Computed values

We ran r2SCAN ΔSCF on an O atom (neighbours Ga at 1.86 Å (which has 4 O), Ga at 2.00 Å (5 O), Ga at 2.05 Å (5 O), In at 2.42 Å (6 O); 2.88 Å from the defect) at interstitial H (charge -1; as H on metal; nearest metals Ga at 1.9 Å, In at 1.9 Å, Ga at 3.0 Å, Ga at 3.2 Å and Ga at 3.5 Å) in amorphous In-Ga oxide (In:Ga = 1:5) (remark: not checked against measurements; a learned potential made the glass; usually not the lowest form at this charge; without the cell's charged background, about 0.2 eV higher per unit of positive charge) and found that its core-level O 1s binding-energy shift (relative to its element's mean in the defect-free film) is 0.54 eV.

When Fe(Y) in cubic Y2O3 (Y site type: 6 × O at mean 2.28 Å, spin polarization 4 μB at q = +1 and 5 μB at q = 0) is calculated with DD-r2SCAN (remark: such values missed their lab check), the emission width at 0 K (electron capture at charge +1) is 0.64 eV.

When an In atom (bonded to 6 O at 2.12 to 2.34 Å) (the highest in coupling of 3 such) in amorphous InZnO_x (In/Zn = 5/1) (quenched structure 4, no defects) is calculated with HSE06 on r2SCAN geometries (remark: such values missed their lab check, which had only other elements; a learned potential made the glass), the quadrupole coupling C_Q of ¹¹⁵In is 228 MHz.

We ran r2SCAN on r2SCAN+rVV10 geometries on a freestanding GaN thin film with (0001) orientation and 6 cation layers derived from the wurtzite structure (P63mc) (cell: 2×2, cell area: 35 Å², adsorbates per cell: 1 × (F⁻ on positive face + H⁺ on negative face)) (remark: not checked against measurements; the relaxation didn't fully converge; unsure, as the film's gap is nearly or fully closed in r2SCAN+rVV10; without spin, though a triplet is lower in r2SCAN+rVV10; includes the effect of the field from its faces' net charge; it may have no barrier to the lower form; only metastable) and found that its excess energy per surface area (mean of both faces, relative to the crystal and free HF at 0 K) is 2.056 J/m², its energy relative to the bulk wurtzite (P63mc) phase and free HF at 0 K is 375.7 meV per cation and its energy change from the bare film (per pair of charges put on the faces, taking up HF, negative if favorable) is -5.440 eV.

We ran r2SCAN+rVV10//rev-vdW-DF2 on the reaction Sc(Me-amd)Cp2* → Sc(cyclo[CCHCHCHCH])(Me-amd)(Cp)* + H* on Al/Sc-terminated Al3Sc(111) precovered with 6.9 CH3 per nm² (2.03 nm² cell, Me-amd: N,N'-dimethylacetamidinate) (remark: the same calculation in rev-vdW-DF2 missed its lab check on clean surfaces' barriers) and found that its activation barrier from the adsorbed reactant is 2.01 eV and its energy of the transition state relative to the gas-phase reactant is 1.29 eV.

We ran ωB97M-V//r2SCAN+rVV10 on the reaction Al* + 3 F* + 2 Hdmae(g) → Al vacancy + AlF(dmae)2(g) + 2 HF(g) (dmae = 2-dimethylaminoethoxide) at a top Al atom (originally bonded to 3 F and 3 O) on fluorinated (0001)-oriented alpha-phase Al2O3, fluorine areal density 10.2×10¹⁴ cm⁻² (restructured surface, 1.37 nm² supercell) (remark: r2SCAN+rVV10 missed its lab check on which materials etch; the surface has many rebuilt forms, and lower ones may exist) and found that its overall reaction energy per atom removed is 3.56 eV.

When the reaction O-H* + Si2Cl6 → O-Si(SiCl3)Cl2* + HCl (first ligand exchange; SiCl3 = trichlorosilyl) on (0001) surface of β-Si3N4 covered with OH (6.0 nm⁻²) and NH (6.0 nm⁻²) (periodic cell with a 1.50 nm² cross section) is calculated with r2SCAN+rVV10 (remark: a more strongly bound state lies off this path; the gas binds more strongly elsewhere, from where a barrier would be higher), the zero-point correction to the adsorption energy before reaction is 0.01 eV.

We ran r2SCAN+rVV10 on AlEt3 adsorbed on bare wurtzite ZnO(10-10) (coverage 0.75 × 10¹⁴ cm⁻², molecular state) and found that its deformation energy of the surface is 0.74 eV, its deformation energy of the adsorbate is 1.41 eV, its interaction energy of the deformed adsorbate and surface is -5.09 eV and its nonlocal dispersion term of the adsorption energy is -0.64 eV.

We ran HISS on a silicon vacancy (V_Si) near the interface of SiO2 with (110)-oriented Si0.75Ge0.25 coherently strained to silicon (0.8 Å deep in Si0.75Ge0.25 from interface 2, site coordinated by 1 O and 3 Si) (remark: one site in one model; one charge is only metastable; includes a wider rearrangement of the stack; not converged with the cell's size; the same calculation in HSE06 missed its lab check) and found that its transition level above valence band of Si0.75Ge0.25 (-1/-2) is 1.87 eV.

We ran B3LYP-D4/C-PCM on the first intermediate in the aqueous cleavage of the Si-O bond of Si(CH3)2(OH)-OH (a cluster model of a low-k organosilicate) by water (3 further explicit waters, in pure water, associative path; at this point: adduct) and found that its Si-O distance (bond to the leaving group) is 1.830 Å.

When the reaction MoO2Cl2 → MoOCl2* + O* (dissociative adsorption) on W(110) clean surface (1.13 nm² slab cell) is calculated with RPBE//r2SCAN+rVV10 (remark: not checked against measurements), the adsorption energy before reaction (negative if bound) is -2.73 eV.

We ran DD-RSH-CAM on Cl(C) in monoclinic B4C (space group Cm) (at the 2a Wyckoff position with 4 B nearest neighbours, average distance 1.56 Å) (remark: this charge state isn't settled) and found that its displacement of the Cl atom from the lattice site (charge +3) is 0.30 Å and its displacement of the Cl atom from the lattice site (charge +2) is 0.30 Å.

When Ga randomly substituted for Ta in cubic Ta (space group Im-3m) (concentration of 12.0 per 100 host sites) is calculated with r2SCAN on PBEsol geometries, the rough share of the projected density of states at the Fermi level (on Ta) is 98 % and the rough share of the projected density of states at the Fermi level (on Ga) is 2 %.

We ran r2SCAN ΔSCF on a Zn atom (with a share of the trapped electrons; neighbours O at 2.02, 2.12 and 2.18 Å; nearest metal Ga at 2.40 Å; 1.76 Å from the defect) at an O vacancy holding one H (charge -1; as H on metal; the missing O was bonded to 2 Ga and 1 Zn; nearest metals Zn at 1.8 Å, Ga at 1.9 Å, Ga at 2.1 Å, Zn at 2.7 Å and Ga at 3.4 Å) in amorphous GaZnO_x (Ga/Zn = 1/2) (remark: not checked against measurements; a learned potential made the glass; metals trap two of the electrons, and in HSE06 such forms are almost never as stable as charge +1; without the cell's charged background, about 0.2 eV higher per unit of positive charge) and found that its core-level Zn 2p binding-energy shift (relative to its element's mean in the defect-free film) is 0.27 eV.

We ran ωB97M-V/C-PCM//B3LYP-D4 on aqueous-phase scission of the silicon–nitrogen bond in SiF3-NHCH3 (a molecular model for SiCN) by the F⁻ ion (extra explicit waters: 3, etchant: 1 M, mechanism: associative) (remark: this method missed its lab check; in ωB97M-V/SMD it lies below a neighboring minimum, so is no barrier from that side) and found that its Gibbs energy of the second transition state relative to the separated reactants (Si-O forms, 25 °C) is 9.2 kJ/mol and its Gibbs energy of the third transition state relative to the separated reactants (3 H transfers, 25 °C) is 4.5 kJ/mol.

When a Zr atom (bonded to 6 O at 1.94 to 2.37 Å; 2.1 Å from the defect's centre; 0.4 Å into the amorphous ZrO2 from the interface) at an O vacancy (charge +2; 0.5 Å into the amorphous Al2O3 from the interface) in a stack of amorphous Al2O3 with an amorphous ZrO2 overlayer is calculated with PBEsol ΔSCF on HSE06 geometries (remark: atoms' shifts narrowly missed their lab check; one small model of the interface; includes a wider rearrangement of the stack; not converged with the cell's size), the core-level Zr 3d binding-energy shift (relative to the same atom without the defect) is 0.35 eV and the initial-state part of the Zr 3d shift (relative to the same atom without the defect) is 0.41 eV.

We ran r2SCAN+rVV10//rev-vdW-DF2 on (CH3)2NNH2(ads) on Ru(0001) at a preadsorbed dmpd coverage of 1.3 nm⁻² (1.59 nm² cell, dmpd: 2,4-dimethylpentadienyl) (remark: the same calculation in rev-vdW-DF2 missed its lab check on clean surfaces) and found that its adsorption energy (negative if bound) is -1.69 eV.

We ran harmonic transition-state theory on r2SCAN+rVV10//rev-vdW-DF2 on Ni(TMEDA)Cl2* + AlCl2* → Ni(TMEDA)Cl* + AlCl3* on Al-terminated Ni2Al3(10-11) (tmeda: tetramethylethylenediamine) (remark: the same calculation in rev-vdW-DF2 missed its lab check on barriers) and found that its log10 of the forward rate constant in s⁻¹ (200 °C, per site at unit coverages) is 9.6, its log10 of the forward rate constant in s⁻¹ (300 °C, per site at unit coverages) is 10.1, its log10 of the forward rate constant in s⁻¹ (400 °C, per site at unit coverages) is 10.4 and its log10 of the backward rate constant in s⁻¹ (300 °C, per site at unit coverages) is 3.2.

We ran r2SCAN+rVV10 on the reaction SiH3CH3(g) → SiH2CH3* + H* (dissociative adsorption; SiH2CH3 goes to the C atom and H to the Si atom) at two bonded surface atoms (bare Si and bare C) on (11-20) surface of 4H-SiC with H adsorbed on the remaining sites (periodic cell with a 1.07 nm² cross section) and found that its Si-C distance at the transition state (a bond that the reaction forms) is 2.77 Å, its H-Si distance at the transition state (a bond that the reaction forms) is 1.68 Å and its Si-H distance at the transition state (a bond that the reaction breaks) is 1.63 Å.

We ran CCSD(T)//ωB97X-D3(BJ) on the gas-phase oxidative addition MoHCp(CO)2 + H2 → MoH3Cp(CO)2 (remark: the same calculation in ωB97M-V missed its lab check on transition metals' reaction enthalpies) and found that its reaction enthalpy at 298 K is -114.3 kJ/mol.

When an N atom (bonded to 2 C and Ta, and to Ta of the surface; N-C 1.47 Å, N-Ta 2.49 Å, N-surface Ta 2.23 Å) of intact adsorbed Ta(NMe2)5 on adsorbate-free cubic-phase TaN(100) with structural distortion (0.65 nm⁻² coverage) is calculated with RPBE ΔSCF on r2SCAN+rVV10 geometries (remark: not checked against measurements; the thin slab distorts; the surface is metastable, as it has a lower form; partly dissociated, with a bond stretched by over 18%; the slab is probably too thin, so it may be 0.4 eV off), the core-level N 1s binding-energy shift (relative to N bonded to 2 C and Ta in gaseous Ta(NMe2)5, a mean over 5 such atoms, after adding the adsorbate-free surface's work function) is -0.82 eV.

We ran r2SCAN+rVV10//rev-vdW-DF2 on the reaction Cu(dmap)2* → Cu(CH3N(CH3)CH2C(CH3)O)(dmap)* + H* on Al/Cu-terminated η2-CuAl(001) (axes b < c < a) (dmap: 1-dimethylamino-2-propoxide) (remark: this method puts whole depositions too far uphill) and found that its reaction energy (each species adsorbed separately) is 0.83 eV.

When the metathesis reaction NbHF4 + SiH4 → NbH2F3 + SiH3F in the gas phase is calculated with ωB97M-V//ωB97X-D3(BJ) (remark: not checked against measurements), the activation enthalpy at 298 K (from separated reactants, singlet path) is 72.4 kJ/mol.

We ran DD-r2SCAN on the (v(As)–Si(As)) defect complex in GaAs (N↑ − N↓ equivalent to 1 μB at q = -1 and 0 μB at q = -2, higher-lying local minimum at q = -1) (remark: one charge is never the lowest (negative U); the pair isn't bound at some charges) and found that its transition level above valence band (-1/-2) is 1.01 eV and its transition level below conduction band (-1/-2) is 0.34 eV.